Calculated properties

* amorphous InGaZnO<sub>4</sub> quenched at 270 K/ps, In atom (bonded to 5 O; 2.82 Å from the defect) at interstitial H (charge -1; as a hydroxyl; nearest metals Ga at 2.4 Å, In at 2.5 Å, Zn at 2.5 Å, In at 2.8 Å and In at 2.8 Å): r²SCAN (remark: such values missed their lab check, which had only other elements; a learned potential made the glass; metals trap two of the electrons, and in HSE06 such forms are almost never as stable as charge +1; includes a lasting rearrangement of the glass) C_Q (e²qQ/h) of ¹¹⁵In 247 MHz, EFG asymmetry parameter η 0.86